First-principles data

Calculations on Ca on Al's site next to Mg on Al's site in α-Al2O3 [R-3c] (in its lowest form at each charge) with DFT (r2SCAN) (remark: the supercell may bias an open shell's anisotropy; not checked against measurements) yield a slope of defect formation energy vs. (001) biaxial tensile strain, charge state -1, Fermi level at VBM of -554 meV/%, a strain sensitivity of the defect formation energy under [100] uniaxial tensile stress, signed minimum over orientations (q = -1, Fermi level at VBM) of -236 meV/% and an upper limit over orientations of the formation energy vs. tensile strain slope, uniaxial stress along [100], charge -1, Fermi energy at the valence band edge of -169 meV/%.
With DD-r2SCAN, we obtain for Y on Hf's site next to a vacancy of O in monoclinic HfO2 [P21/c] (in its lowest form at each charge) (remark: the supercell may bias an open shell's anisotropy; not checked against measurements) a strain derivative of the formation energy in charge state 0 under tensile biaxial strain in the (001) plane of -58 meV/% and a dE_f/dε (uniaxial stress ∥ [100], tensile ε > 0, q = 0) of -35 meV/%.
Calculations on Cr on Sn's site in rutile SnO2 [P42/mnm] (in its lowest form at each charge) with hybrid DFT (HSE06) (remark: the spin is unsure; the supercell may bias an open shell's anisotropy; not checked against measurements) yield a slope of defect formation energy vs. (001) biaxial tensile strain, charge state +1, Fermi level at VBM of 132 meV/% and a formation energy strain slope, uniaxial tension ∥ [100], q = +1, EF − E_VBM = 0 of 27 meV/%.